DFT results

GGA-PBEsol gives the (0001) surface of InGaO3 (R-3) (14.3 Å film) an electron affinity of 4.69 eV.
PBE+D3(BJ) predicts that a 2D form of ReSSe (R3m, #160) (3-layer stack) has a mean distance to the nearest neighbour of 2.440 Å, a height between the outermost atoms of 16.18 Å and a mean spacing of the layers of 6.386 Å.